DFT results

Within HSE06+D3(BJ), neutral interstitial sulfur (S_i) in Ta2W2SSe7 (space group P3m1) (36-atom cell) is found to have a DOS near EF (about ±0.4 eV) of 0.309 states/eV per atom.

Within r²SCAN+SOC, a neutral hafnium monovacancy (V_Hf) in HfAg3S4 (space group P-43m) (32-atom cell, from the pure elements) (remark: doubtful: it includes the strain energy of another functional's geometry) is found to have a defect formation energy of 8.18 eV.

A neutral interstitial hydrogen atom (H_i) in Y2LuAlO6 (space group R-3) (30-atom cell) was studied in ωB97X, where its theoretical gap between the highest occupied and lowest unoccupied levels equals 5.426 eV, its net magnetic moment of the simulation cell (spin only) equals 1 Bohr magnetons and its maximum site-projected spin moment equals 0.375 Bohr magnetons.

BaIr2In5 (space group Immm) was studied in LDA, where its DOS near EF (about ±0.2 eV) equals 0.501 states/eV per atom.

A neutral Zn-on-N antisite in Sc3ZnN (space group Imma) (30-atom cell, from the pure elements) was studied in HSE06 (remark: doubtful: it includes the strain energy of another functional's geometry), where its defect formation energy equals 8.80 eV.

Within r²SCAN+SOC, BaCu2P2 (space group I4/mmm) is found to have a theoretical bandgap energy of 0.00 eV.

Within BLYP, a (110) thin film of Ti3W2Zn (about 9 Å thick, with Hf for the outermost Ti) is found to have a DOS near EF (about ±0.2 eV) of 1.051 states/eV per atom.

Within r2SCAN, a (0001) slab of MnIr2Al4 (space group R-3m) (20.1 Å film) is found to have a work function of 4.13 eV.

Co10NiCu (space group P3m1) was studied in optB88-vdW (remark: doubtful: it includes the strain energy of another functional's geometry), where its E_form equals 0.03 eV atom⁻¹.

A tungsten-on-scandium substitution (W_Sc) in ScZr2Fe (space group Pnma) (12.5% W) was studied in HSE06, where its DOS near EF (about ±0.4 eV) equals 0.740 states/eV per atom.

Within HSE06, a neutral zirconium-on-titanium antisite defect (Zr_Ti) in a sheet of ordered Zr0.25Ti0.75Se2 (36-atom cell) is found to have an ionization potential (IP) of 5.62 eV.

Within HSE03, NiCuAl4 (space group P-3m1) is found to have a theoretical bandgap energy of 0.00 eV.

MgScZr (space group P4/nmm) was studied in HSE06 (remark: doubtful: it includes the strain energy of another functional's geometry), where its E_form equals -0.03 eV atom⁻¹.

Within OFR2, a neutral chromium monovacancy (V_Cr) in FrCrN2 (space group Fd-3m) (32-atom cell) is found to have a DOS near EF (about ±0.4 eV) of 0.199 states/eV per atom.

A lanthanum-on-strontium substitution (La_Sr) in SrMg2Pd (space group Cmcm) (1 in 8) was studied in r²SCAN+SOC, where its DOS near EF (about ±0.4 eV) equals 0.543 states/eV per atom.

TiW2Mn (space group F-43m) was studied in r²SCAN+rVV10, where its DOS near EF (about ±0.4 eV) equals 0.650 states/eV per atom.